| formula | symmetry | case | theory | remark | result |
|---|---|---|---|---|---|
| B2 MnNi | Pm-3m | - | DFT-r2SCAN | - | electronic density of states near the Fermi level (within about 0.4 eV) 0.516 states/eV per atom; spin polarization near the Fermi level -41.33 %; largest local spin magnetic moment μ_spin 3.770 μB |
| HfCu4Zn4 | I4/mmm | - | BLYP | - | electronic density of states near the Fermi level (within about 0.4 eV) 0.359 states/eV per atom |
| Fe4Pt3Re | Fmm2 | - | DFT-PBEsol | not the ground state; doubtful | electronic density of states near the Fermi level (within about 0.4 eV) 1.005 states/eV per atom; spin polarization near the Fermi level -6.33 %; largest local spin magnetic moment μ_spin 2.118 μB; ΔE_mix vs. Pmma ReFe and Pmma PtFe 78.55 meV atom⁻¹ |
| Ge2HfNi2 | P4/nmm | - | DFT-PBEsol | - | electronic density of states near the Fermi level (within about 0.4 eV) 0.468 states/eV per atom |
| NiAs-type NbS | - | substitutional tellurium on the sulfur site (Te(S)), 1 in 18 | GFN1-xTB (tight binding) | - | electronic density of states near the Fermi level (within about 0.4 eV) 1.795 states/eV per atom |
| S2Se2TaW | Pm | - | MS1 | - | electronic density of states near the Fermi level (within about 0.4 eV) 0.367 states/eV per atom |
| B20 NiSi | P213 | Sn substituting for Si, 12.5% Sn | DFT-PBEsol | - | electronic density of states near the Fermi level (within about 0.4 eV) 0.379 states/eV per atom |
| AuCa2Ga4Pd3 | P-4m2 | neutral palladium-on-gallium antisite defect (Pd(Ga)) (site 3 of 3), 30-atom cell | MS-B86bl | - | electronic density of states near the Fermi level (within about 0.4 eV) 0.457 states/eV per atom |